First-principles data

VZrAs (I4/mmm), (001) face by PET-MAD -> H₂ dissociation TS energy from a machine-learning potential on structures it optimized 0.71 eV, MLIP molecular adsorption energy of H₂ (MLIP-relaxed structures) -0.10 eV, H₂ dissociation final-state energy EFS (adjacent fragments, ML potential energies and geometries) 0.36 eV
AlLaSi₂ (P3̄m1), (0001) face by PET-MAD -> H₂ dissociation TS energy from a machine-learning potential on structures it optimized 0.67 eV, MLIP molecular adsorption energy of H₂ (MLIP-relaxed structures) -0.07 eV, H₂ dissociation final-state energy EFS (adjacent fragments, ML potential energies and geometries) -0.02 eV
GaReW (P4/nmm), (001) face by PET-MAD -> H₂ dissociation TS energy from a machine-learning potential on structures it optimized 0.61 eV, H₂ dissociation final-state energy EFS (adjacent fragments, ML potential energies and geometries) -0.43 eV
YThP2 (R-3m), (10-14) surface by PET-MAD -> H₂ dissociation TS energy from a machine-learning potential on structures it optimized 0.82 eV, H₂ dissociation final-state energy EFS (adjacent fragments, ML potential energies and geometries) 0.36 eV
Sn₂Cu₂La (P4/nmm), (112) face by PET-MAD -> H₂ dissociation TS energy from a machine-learning potential on structures it optimized 0.07 eV, MLIP molecular adsorption energy of H₂ (MLIP-relaxed structures) -0.11 eV, H₂ dissociation final-state energy EFS (adjacent fragments, ML potential energies and geometries) -0.52 eV
Os2Al2Si (I4/mmm), (001) surface by PET-MAD -> H₂ dissociation TS energy from a machine-learning potential on structures it optimized 0.53 eV, H₂ dissociation final-state energy EFS (adjacent fragments, ML potential energies and geometries) -0.85 eV
ZrYSb (I4/mmm), (001) face by PET-MAD -> H₂ dissociation TS energy from a machine-learning potential on structures it optimized 0.76 eV, H₂ dissociation final-state energy EFS (adjacent fragments, ML potential energies and geometries) -0.03 eV
NiYGeSi (Cmcm), (131) face by PET-MAD -> H₂ dissociation TS energy from a machine-learning potential on structures it optimized -0.31 eV, MLIP molecular adsorption energy of H₂ (MLIP-relaxed structures) -0.57 eV, H₂ dissociation final-state energy EFS (adjacent fragments, ML potential energies and geometries) -0.64 eV
Cu₄Nd₃Ge₄ (Immm), (011) face by PET-MAD -> H₂ dissociation TS energy from a machine-learning potential on structures it optimized -0.12 eV, MLIP molecular adsorption energy of H₂ (MLIP-relaxed structures) -0.21 eV, H₂ dissociation final-state energy EFS (adjacent fragments, ML potential energies and geometries) -0.30 eV